SiH4 on amorphous HfO2 (6.7 F per nm²), 0.84 intact molecules per nm² by RPBE-D3//r²SCAN+rVV10 (remark: not checked against measurements; one small patch, and a learned potential made the glass; the surface is metastable, as it has a lower form) → binding energy to the surface (negative if bound) -0.44 eV
a-WO3 with 4.1 OH/nm² (W native oxide model), MoO2Cl2 adsorbed on a full inhibitor layer of ethanol (bound by EtOH + OH* → C2H5O* + H2O; 3.4 per nm²), 1.46 nm² supercell by r²SCAN+rVV10 (remark: not checked against measurements; one patch of a glass that a learned potential made) → molecular ΔE_ads (negative for binding) -0.76 eV
(0001) face of ruthenium with 25% of its hcp hollows filled by oxygen in a 2×2 superstructure, F atom (bonded to Hf; one of 2 alike) of intact adsorbed HfF4, 0.99 nm⁻² coverage by PBEsol ΔSCF on r²SCAN+rVV10 geometries (remark: its lab check passed, but had no case like this) → fluorine 1s electron binding energy below the Fermi level after calibration against a single experimental peak 684.22 eV
β-Ga2O3 in #12, C_O-C_O complex, charge -1, spin 1/2, on the O site with 3 Ga at a mean 1.87 Å and the O site with 3 Ga at a mean 1.87 Å, about C2h symmetry, nucleus: Ga with 5 O at 1.96 to 2.25 Å and 1 C at 1.99 Å, 1.99 Å from the atom with the most spin, mean of 2 alike by DD-PBE0 on HSE06 geometries (remark: the isotropic part lacks core polarization) → A_iso(⁶⁹Ga) -88.8 MHz, ⁶⁹Ga anisotropic hyperfine parameter b (A∥ = a + 2b) 1.61 MHz
elementary step *SiOC(CH3)(CHC(CH3)(O)) → *acac + *Si over Rh(211), acac: acetylacetonate by harmonic transition-state theory on RPBE//rev-vdW-DF2 → lg(k_fwd/s⁻¹) at 200 °C 3.6, lg(k_fwd/s⁻¹) at 300 °C 5.4, lg(k_fwd/s⁻¹) at 400 °C 6.6, log10 of the reverse rate coefficient in s⁻¹ per surface site at 300 °C, for unit coverages of the reacting species 5.4
zincblende Si0.5Ge0.5, O_i-H_i complex, an ordered alloy, charge -1, Cs symmetry, local vibrational mode: the 3rd highest of 8, shared by the defect's O and H by r2SCAN → kinetic energy distribution (KED) fraction for the O atom in the defect 0.43, kinetic energy distribution (KED) fraction for the H atom in the defect 0.32, fractional contribution to the mode kinetic energy from a Si neighbour 1.60 Å away from the H of the defect 0.24, displacement angle θ relative to ⟨111⟩ (defect O) 16 degrees
O absorbed interstitially just under the (111) surface of Pd, O coverage of 1.7 atoms/nm², most favorable site at most 2.15 Å beneath the surface by rev-vdW-DF2 → maximum host-atom displacement Δr_max 0.71 Å, lattice distortion energy of the host 1.00 eV
low-density a-InGaZnO4 model with ρ = 5.53 g·cm⁻³, O atom (bonded to 2 In, 1 Ga and 1 Zn; 3.92 Å from the defect) at an O vacancy (charge 0; the missing O was bonded to 2 In and 1 Ga; nearest metals Ga at 1.8 Å, In at 1.8 Å, In at 2.7 Å, Ga at 2.9 Å and Zn at 3.3 Å) by HSE06 on r²SCAN geometries (remark: such values missed their lab check; a learned potential made the glass) → C_Q (e²qQ/h) of ¹⁷O 2.42 MHz
reaction Mo((CH3)3CN)2(N(CH3)2)2* → Mo(CH3C(CH2)(CH3)N)((CH3)3CN)(N(CH3)2)2* + H* on Mo(110) precovered with 24.0 B per nm², surface cell area 1.75 nm² by optB88-vdW//rev-vdW-DF2 (remark: the same calculation in rev-vdW-DF2 missed its lab check on clean surfaces' barriers; the search may have missed a lower arrangement of the layer; it binds differently on the clean surface) → change in transition-state energy from the clean surface, with both energies relative to the gas 1.34 eV
exchange reaction Ir(acac)(CO)2 (g) + BH3 (g) → IrH(CO)2 (g) + BH2OC(CH3)(CHC(CH3)(O)) (g), acac: acetylacetonate by r²SCAN-D4//ωB97X-D3(BJ) (remark: not checked against measurements) → H(TS) − ΣH(isolated starting reactants) at 298 K for step 2 of 2 on the singlet path -45.9 kJ mol⁻¹
a-InGaZnO (In:Ga:Zn = 5:1:6), Zn atom (bonded to 4 O; 2.50 Å from the defect) at interstitial H (charge -1; as a hydroxyl; nearest metals Zn at 2.3 Å, Zn at 2.3 Å, Zn at 2.5 Å, In at 2.6 Å and Ga at 2.7 Å) by r2SCAN (remark: not checked against measurements; a learned potential made the glass; it may ionize in a larger cell; metals trap two of the electrons, and in HSE06 such forms are almost never as stable as charge +1; includes a lasting rearrangement of the glass; without the cell's charged background, about 0.2 eV higher per unit of positive charge; with the core hole its sign may differ) → Zn 1s BE shift (initial state only) vs. mean Zn BE of the defect-free film 0.15 eV, initial-state contribution to the Zn 1s binding energy shift, referenced to the same atom with no defect present 0.14 eV
cubic GaP, point defect H_i, charge 0, spin 1/2, about C3v symmetry, nucleus: H with 1 P at 1.50 Å, part of the defect, 4.13 Å from the atom with the most spin by DD-PBE0 on HSE06 geometries (remark: this charge is never the stable one) → ¹H isotropic hyperfine coupling constant 381 MHz, axial component b of the ¹H hyperfine tensor (with A∥ = a + 2b) 0.89 MHz, spin density integrated over the atom's Voronoi cell 0.191 electrons
SiO2(101) (α-cristobalite, single SiOH: 4.9 nm⁻²), surface O atom (bonded to Si, and to Ti of the adsorbate; 0.1 Å below the adsorbate-free surface's top heavy atom) beside reacted Ti(NEtMe)4 (turned into C12H33N4Ti (with H from the slab, on O)), 0.61 nm⁻² coverage by r²SCAN ΔSCF on r²SCAN+rVV10 geometries (remark: its lab check passed, but had no case like this; other products may be lower) → O 1s BE (vs. E_vac of the adsorbate-free surface, one-point calibration to experiment) 535.67 eV, O 1s binding energy shift relative to the substrate peak -2.30 eV, O 1s CLS in the initial-state approximation, relative to the substrate peak -1.37 eV, final-state contribution to the O 1s core-level shift relative to the substrate peak -0.93 eV
bare Cu(111), reaction AlMe3 → C3H8Al* + H* (by C-H scission; AlMe3 = trimethylaluminium) at a full inhibitor layer of butanethiol (bound by BuSH → C4H9S* + ½ H2; 6.1 per nm²), 1.48 nm² cell, gas at 10 Pa by transition-state theory on optB88-vdW//r²SCAN+rVV10 (remark: not checked against measurements; a structure isn't fully relaxed; from a constrained structure, not a true saddle; includes a rearrangement of the surface; the inhibitors move aside, over an unknown barrier; with estimated vibrations) → lg(k/s⁻¹) for the reaction starting from the adsorbed state, 250 °C -18.8
dissociative ionization of gaseous SnCl3(OCH2CF3) by electron impact to give SnCl3, rearranged OCH2CF3⁺ and 2 outgoing electrons by r²SCAN-D4//ωB97X-D3(BJ) (remark: not checked against measurements) → thermochemical threshold at 0 K 10.85 eV
Co2 Si2 Y1 in #139, (110) surface orientation, [1-10] transport direction, no grain boundaries, purely diffuse surface scattering by r²SCAN + a Boltzmann size-effect model (remark: not checked against measurements; its bulk resistivity comes from a calculation that missed its lab check) → ρ(295 K) of a square wire, w = h = 5 nm 51.5 uOhm cm, ρ(295 K) of a square wire, w = h = 10 nm 34.0 uOhm cm, ρ(295 K) of a square wire, w = h = 20 nm 25.0 uOhm cm